DFT results

Compound; Symmetry; Case; Theory; Remark; Substitution energy [eV]
HfZrSi2O8; I-4, tetragonal; Ga at the Si position (site 1 of 2), 1 in 4; DFT-PBE; -; 4.7
TiNbW2Al12; Fmmm, orthorhombic; Ga at the Al position (next to 8 Al, 1 Nb, 1 Ti and 2 W), 1 in 24; DFT-PBE; doubtful: it includes the strain energy of another functional's geometry; 0.3
SnGe2; P-3m1; Sb substituting for Sn, 1 in 8; PET-OMat-S (machine-learned potential); -; 0.0
MoSiC2; P6_3mc, hexagonal; Ga at the Si position, 1 in 8; PET-OMat-S (machine-learned potential); -; 1.4
ordered GaP0.5As0.5; Pm, monoclinic; Si at the As position (site 1 of 3), 1 in 6; DFT-PBEsol; doubtful; 1.4
PtSSe; -; P substituting for Se in a sheet, 1 in 12; DFT-PBE; doubtful: it includes the strain energy of another functional's geometry; 0.9
pyrite-type CdS2; -; Sb at the S position, 1 in 16; SCAN; doubtful: it includes the strain energy of another functional's geometry; 1.5
CuCrSnS4; Imma; Hf substituting for Sn, 1 in 4; DFT-PBEsol; -; -3.1
LiCl (lithium chloride); R-3m, rhombohedral; Zn at the Li position, under +1% of biaxial strain in the (111) plane, 1 in 16; WC; doubtful: it includes the strain energy of another functional's geometry; 4.2
kieserite-type MgH2SeO5; -; S at the Se position, 1 in 4; DFT-PBE; -; -3.2
TaNbAl6; P4/mmm; Zr substituting for Nb, 1 in 4; DFT-PBEsol; -; -0.2
Hg5In2Te8; I-4m2, tetragonal; Ga at the Hg position (site 1 of 2), 1 in 10; DFT-PBEsol; doubtful; -0.1
MoN (molybdenum mononitride); P6_3/mmc, hexagonal; In at the Mo position (site 2 of 2), 1 in 16; DFT-PBE; -; 3.1
Na4HgP2; R-3m, rhombohedral; As at the P position, 1 in 8; DFT-r2SCAN; -; -0.2
CsCo2As2; I4/mmm, tetragonal; Cu at the Co position, 1 in 10; PET-OMat-S (machine-learned potential); -; 0.9
TiSn3Se8; P-3m1; Bi substituting for Sn (site 2 of 2), 1 in 9; PBE+D3(BJ); -; 0.9
MoSi5C6; Cm, monoclinic; B at the C position (site 6 of 6), 1 in 18; DFT-r2SCAN; -; 0.4
LaAgHf2O6; Pmn2_1, orthorhombic; N at the O position (site 3 of 4), 1 in 24; r²SCAN+D3(BJ)-ATM; doubtful: it includes the strain energy of another functional's geometry; 5.1
InAl3C3; P-6m2, hexagonal; Sn at the In position, 1 in 4; MACE-MPA-0 (machine-learned potential); -; -0.3
GaP (gallium monophosphide); R3m, rhombohedral; Cd at the Ga position, under +1.6% of biaxial strain in the (111) plane, 1 in 16; DFT (LDA); -; 1.2
GaAl3N4; P3m1; Fe substituting for Ga, 1 in 4; revPBE; doubtful: it includes the strain energy of another functional's geometry; 1.7
Mg2Cu3Zn; R-3m, rhombohedral; Li at the Zn position, 1 in 4; DFT-PBE; doubtful; 0.4
Cu2GaInO4; P-3m1; Zn substituting for In, 1 in 4; MACE-MPA-0 (machine-learned potential); -; 0.4
ordered Mg0.5Zn0.5O; P-4m2, tetragonal; Cu at the Mg position, 1 in 8; DFT-r2SCAN; doubtful: it includes the strain energy of another functional's geometry; 5.1